Simulation summary

Task: estimate the r2SCAN meta-GGA result for a sheet of TiSn2S6 (C2/m) (2 layers).
Answer: electron affinity 5.89 eV

Task: estimate the DFT-LDA result for a (11-20)-oriented surface of lithium indium oxide (LiInO$_2$) (R-3m, no. 166) (6.4 Å film).
Answer: electron affinity 4.39 eV

Task: estimate the DFT (PBEsol) result for a (10-10)-oriented surface of hexagonal ZnS (6.6 Å film).
Answer: electron affinity 3.59 eV
In experiments on ZnS (zincblende, F-43m), the electron affinity is 3.9 eV.

Q: What does DFT (PBE) give for the (10-10) surface of wurtzite MgTe (P63mc) (7.9 Å film)?
A: The electron affinity is 3.19 eV.

Task: estimate the PW91 result for a (100)-oriented surface of hafnium oxide (HfO$_2$) (P4$_2$/nmc, no. 137) (5.4 Å film).
Answer: electron affinity 2.01 eV
In the lab, HfO2 (phase not stated) shows an electron affinity of 2.5 eV.

Q: What does DFT (PBE) give for a (100)-oriented surface of tin cadmium telluride (SnCd$_2$Te$_3$) (I4/mmm, no. 139) (8.8 Å film)?
A: The electron affinity is 4.67 eV.

Task: estimate the DFT-LDA result for the (11-20) surface of TiSi3C4 (P3m1) (6.3 Å film).
Answer: electron affinity 4.10 eV

Q: What does DFT (PBE) give for a (010)-oriented surface of Pt2 S2 Se1 Te1 (Cm, no. 8) (3.8 Å film)?
A: The electron affinity is 4.32 eV.

Task: estimate the DFT-LDA result for the (100) surface of TiO2(B) (C2/m) (11.8 Å film).
Answer: electron affinity 5.17 eV
In experiments on TiO2 (phase not stated), the electron affinity is 4.1 eV (from conduction band minimum versus vacuum).

Q: What does HSEsol give for the (110) surface of chalcopyrite MgSiAs2 (I-42d) (6.3 Å film)?
A: The electron affinity is 4.65 eV.

Task: estimate the DFT (PBE) result for a (001)-oriented surface of As1 Co2 S2 Sb1 (P2$_1$, no. 4) (11.5 Å film).
Answer: electron affinity 4.56 eV

Q: What does PBE+D3(BJ) give for a (11-20)-oriented surface of cadmium zinc telluride (CdZnTe$_2$) (P3m1, no. 156) (4.5 Å film)?
A: The electron affinity is 3.24 eV.